Calculated properties

Formula & Case & Functional & Initial length of the Br–Hf bond to the surface [angstrom] & Atoms-in-molecules (AIM) charge on the kicked Br before the impulse [e] & Mean Bader charge ⟨q_Hf⟩ of its bonding partners before the recoil [e] \\
\hline
aminated monoclinic HfO2(001), with 3.8 bridging NH2 and 3.8 bridging OH per nm², then modified (NH2 replaced by Br: 0.9 per nm²) & recoil ejection of Br from the surface, kick along the outward normal to the Br atom, which has 1 Br-Hf bond to the surface and lies 0.19 Å below the highest atom, 1.06 nm² cell at 0 K & r²SCAN & 2.75 & -0.71 & 2.56 \\